Calculated properties

PBEsol run on Al5AsSb4 in Cm finished: hole effective mass (harmonic mean over directions) = 0.189 m_0
r2SCAN run on Sn3Ge in P-4m2, tetragonal, neutral Sn_{Ge}, under -1.6% of biaxial strain in the (001) plane, 32-atom cell, Ge-rich (remark: doubtful: it includes the strain energy of another functional's geometry) finished: ΔEf = -0.27 eV
r2SCAN run on PbMg (100) in Pmma, orthorhombic, 13.3 Å film (remark: doubtful) finished: N(E) within ~0.2 eV of EF = 0.376 states/eV per atom
PBE+D3(BJ) run on ZrSeTe in P-6m2, hexagonal, Sb_{Se}, 1 in 8 finished: substitution energy = 1.81 eV
PBEsol run on Bi2In2Ni3 (110) in C2/m, monoclinic, 7.9 Å film finished: calculated bandgap = 0.00 eV
r2SCAN+rVV10 run on PdNb2S6 in C2/m, sheet, 2 layers finished: N(E) within ~0.2 eV of EF = 0.138 states/eV per atom
PBE run on CdPbTe2 in R-3m, rhombohedral, I_{Te}, 1 in 14 (remark: doubtful) finished: N(E) within ~0.4 eV of EF = 0.155 states/eV per atom
PBEsol run on IrTaTe4, Nb_{Ta} in a sheet, 16.7% Nb (remark: doubtful: the k-points may have missed a band edge, or a crossing of bands) finished: conduction band minimum below the vacuum level = 4.33 eV